1. scheelite-type sodium yttrium molybdate (I4̄), (112) surface: r²SCAN+rVV10 specific surface energy 0.8 J m-2
2. LaAg₁₀Zn₂ (Fmmm): r2SCAN r2SCAN resistivity of a square wire of width 8 nm at room temperature, including any spin-orbit correction 31.2 micro-ohm cm, Drude scattering time τ at room temperature 11.3 fs, electrical resistivity due to phonon scattering at 77 K in the Ziman approximation, using r2SCAN with any correction for spin-orbit interaction 4.19 micro-ohm cm, r2SCAN plasma frequency 4.67 eV, relative increase in electron-phonon resistivity with temperature at room temperature in r²SCAN (spin-orbit correction included, if any) 0.344 % per K, ρ_max/ρ_min over directions (r2SCAN, SOC-corrected where applicable) 1.70
3. MgHgSeS (P3m1): HSE06 theoretical minimum direct band gap 1.28 eV
4. alpha-strontium metasilicate, temperature: 300: Boltzmann equation in PET-MAD, on a structure that the potential relaxed and DFT didn't coherence fraction κC/κL at room temperature (MLIP, BTE) 13.09 %, MLIP-BTE ratio of four-phonon to total scattering for heat-conducting modes at room temperature 6.7 %, MLIP-BTE mean free path Λ50 at 50% thermal conductivity accumulation at room temperature 19.9 nm, 300 K lattice thermal conductivity (LTC) along a from the Peierls–Boltzmann equation using a machine-learned potential 2.42 W m-1 K-1, lattice thermal conductivity along the b axis at room temperature from the Boltzmann transport equation with a machine-learning potential 2.41 W m-1 K-1, c-axis lattice thermal conductivity at room temperature from the Boltzmann transport equation with a machine-learned potential 2.77 W m-1 K-1
5. monoclinic double perovskite strontium yttrium niobate, (113̄) surface: r²SCAN+rVV10 specific surface energy 1.4 J m-2
6. Tb₃RhGe₃ (C2/m): r2SCAN bulk modulus B 95 GPa
7. InNb₃O₉ (P2₁): r²SCAN+rVV10 formation energy from the elements -2.7 eV atom⁻¹
8. Be4Te3Se (I-42m), (103) surface: r²SCAN+rVV10 specific surface energy 0.8 J m-2